Calculated properties

step in which adsorbed CH3OH and adsorbed I react to give adsorbed CH3O and adsorbed HI on Mo(111); harmonic transition-state theory on RPBE//rev-vdW-DF2; log10 k_fwd (s⁻¹ per site, unit coverages) at 200 °C: -1.9; log10 k_fwd (s⁻¹ per site, unit coverages) at 300 °C: 0.8; log10 k_fwd (s⁻¹ per site, unit coverages) at 400 °C: 2.6; 300 °C reverse rate constant per site at unit coverages, log10(k/s⁻¹): 13.1
reaction SiHCl3* → SiCl3* + H* on Si-terminated PtSi(011) (axes b < a < c) precovered with 3.8 PF3 per nm², 1.58 nm² of surface per periodic cell; harmonic transition-state theory on r2SCAN+rVV10//rev-vdW-DF2 (remark: the same calculation in rev-vdW-DF2 missed its lab check on clean surfaces' barriers; the layer has a lower arrangement that the search missed; may be too fast, as any rise to the separated fragments isn't counted); log10(kf/s⁻¹) at 200 °C: 8.7; log10(kf/s⁻¹) at 300 °C: 9.3; log10(kf/s⁻¹) at 400 °C: 9.7; log10 of the reactive uptake coefficient at 300 °C, excluding site blocking by the layer: -3.1
CH3OH* → CH3* + OH* on the Al/Cu-terminated η2-CuAl(001) surface, indexed with b < c < a; harmonic transition-state theory on rev-vdW-DF2 (remark: this method missed its lab check on barriers); log10(kf/s⁻¹) at 200 °C: 1.5; log10(kf/s⁻¹) at 300 °C: 3.6; log10(kf/s⁻¹) at 400 °C: 5.1; 300 °C reverse rate constant per site at unit coverages, log10(k/s⁻¹): -11.7; log₁₀ of the surface reaction probability per collision from the gas phase at 300 °C: -4.4
the reaction W(C2H5)Cl5* + H* → WCl5* + C2H6* on W(110); harmonic transition-state theory on r2SCAN+rVV10//rev-vdW-DF2 (remark: the same calculation in rev-vdW-DF2 missed its lab check on barriers; only an estimate, as no saddle converged); log10 k_fwd (s⁻¹ per site, unit coverages) at 200 °C: 10.0; log10 k_fwd (s⁻¹ per site, unit coverages) at 300 °C: 10.3; log10 k_fwd (s⁻¹ per site, unit coverages) at 400 °C: 10.5; 300 °C reverse rate constant per site at unit coverages, log10(k/s⁻¹): -13.8
reaction AlCl3* → AlCl2* + Cl* on Al/Sc-terminated Al3Sc(111) precovered with 2.5 (MeCp) per nm², 2.03 nm² of surface per periodic cell; harmonic transition-state theory on rev-vdW-DF2 (remark: this method missed its lab check on clean surfaces' barriers; the surface itself rearranges; the layer rearranges into a higher form than its reference, and a lower one may exist; an adsorbed state may be short-lived; it may split as it lands; the saddle has no imaginary mode on a rigid slab; may include a further rebuilding of the surface; may be too fast, as any rise to the separated fragments isn't counted); log10(kf/s⁻¹) at 200 °C: 12.1; log10(kf/s⁻¹) at 300 °C: 12.1; log10(kf/s⁻¹) at 400 °C: 12.1
CH2CCH* → CH2C* + CH* on Al/Ru-terminated RuAl(110); harmonic transition-state theory on r2SCAN+rVV10//rev-vdW-DF2 (remark: the same calculation in rev-vdW-DF2 missed its lab check on barriers; the slab's lower magnetic state isn't used); log10(kf/s⁻¹) at 200 °C: 3.9; log10(kf/s⁻¹) at 300 °C: 5.5; log10(kf/s⁻¹) at 400 °C: 6.6; 300 °C reverse rate constant per site at unit coverages, log10(k/s⁻¹): -0.9
Ru(dmpd)2* → Ru(CH3C(CH)CHC(CH2)CH3)(dmpd)* + H* on Ru(0001) + 7.5 CO/nm², 1.59 nm² cell, dmpd: 2,4-dimethylpentadienyl; harmonic transition-state theory on optB88-vdW//rev-vdW-DF2 (remark: the same calculation in rev-vdW-DF2 missed its lab check on clean surfaces' barriers; may be too fast, as any rise to the separated fragments isn't counted); log10(kf/s⁻¹) at 200 °C: 4.6; log10(kf/s⁻¹) at 300 °C: 6.0; log10(kf/s⁻¹) at 400 °C: 7.0
reaction Zr(cyclo[CCHCHCHCH])Cl3* → ZrCl3* + cyclo[CCHCHCHCH]* on Al-terminated D023-ZrAl3(110); harmonic transition-state theory on RPBE//rev-vdW-DF2; log10(kf/s⁻¹) at 200 °C: 2.7; log10(kf/s⁻¹) at 300 °C: 4.8; log10(kf/s⁻¹) at 400 °C: 6.3; 300 °C reverse rate constant per site at unit coverages, log10(k/s⁻¹): 8.8